Calculated properties

## YIn₂ScN₄ in P3m1, (112̄0)-plane biaxial strain: +3%
DFT (r2SCAN) results
theoretical min. direct gap: 0.980 eV

## PdSr₂O₃ in Immm, (001)-plane biaxial strain: +2.4%
revPBE results
theoretical min. direct gap: 0.269 eV

## TiHf₂SiO₈ in I4̄m2, under uniaxial strain of -2.4% in the [110] direction
DFT (PBEsol) results
theoretical min. direct gap: 3.801 eV

## AlKGeO₄ in P31c
PBEsol+D3 results
theoretical min. direct gap: 3.870 eV